Calculated properties

Task: estimate the r²SCAN+U+rVV10 result for WOBr3 in P42/mnm.
Answer: magnetization M 0.00 μB/atom

Task: estimate the r²SCAN+rVV10 result for AgHgOI in P21/c.
Answer: magnetization M 0.00 μB/atom

Q: What does r2SCAN meta-GGA give for KBiS2 in No. 227?
A: The magnetization M is 0.00 μB/atom.

Task: estimate the r2SCAN meta-GGA result for ScAl2 in No. 191.
Answer: magnetization M 0.00 μB/atom

Q: What does r²SCAN+rVV10 give for RbCu2Cl3 in No. 63?
A: The magnetization M is 0.00 μB/atom.

Task: estimate the r²SCAN+U result for Mn3Ti3O8 in No. 17.
Answer: magnetization M 0.21 μB/atom

Task: estimate the r2SCAN meta-GGA result for LiOsSi in No. 62.
Answer: magnetization M 0.00 μB/atom

Task: estimate the r2SCAN meta-GGA result for LaPd2Pt3 in No. 191.
Answer: magnetization M 0.00 μB/atom

Q: What does r²SCAN+D3 give for RbScCl3 in No. 194?
A: The magnetization M is 0.04 μB/atom.

Q: What does r²SCANh give for La3SbO3 in No. 12?
A: The magnetization M is 0.00 μB/atom.

Q: What does r2SCAN meta-GGA give for Ni3Fe3Se5S3 in No. 160?
A: The magnetization M is 0.02 μB/atom.

Task: estimate the r²SCAN+U result for Mn3VO6 in No. 5 (remark: the magnetic order is undecided).
Answer: magnetization M 0.00 μB/atom